HgₓMg₁₋ₓS (x = 0.109) (F-43m), randomly mixed alloy / r2SCAN+rVV10 / mean nearest neighbour distances (Hg–S): 2.55 Å / mean nearest neighbour distances (Mg–S): 2.44 Å
(NbₓTi₁₋ₓ)₂AlC (x = 0.25) (P6₃/mmc), randomly mixed alloy / r2SCAN meta-GGA / energy of formation: -0.75 eV per atom
B8 AlP, (0001) surface plane, terminated by half a layer of P, with Al beneath / r2SCAN meta-GGA / surface energy: 1.09 J/m²
C-type Lu₂O₃, (110) surface plane, O-terminated, with LuO beneath, from the bulk band edges / HSE06 hybrid DFT / electron affinity: 0.75 eV [expt.: Lu2O3 (Ia-3): electron affinity 2 eV]
MnPdGe (P-62m), (11-21) surface, ending in PdGe over Mn and, on the other side, ending in 2 Ge over 2 Mn / r2SCAN meta-GGA / mean surface energy: 1.05 J/m² / mean tensile surface stress averaged over directions: 1.8 N/m
AlₓGa₁₋ₓN (x = 0.633) (P6₃mc), randomly mixed alloy / HSE06 hybrid DFT / calculated band gap: 4.60 eV
Ca2Pd3Al (R-3m), (01-12) surface, ending in PdAl over Ca / r2SCAN meta-GGA / work function: 3.84 eV
NbS₂ (R3m) / r2SCAN+rVV10 / layer thickness between outermost nuclei: 3.12 Å / layer strain when freed: 0.0 % / layer spacing in the crystal: 6.13 Å / shortest contact between layers: 3.56 Å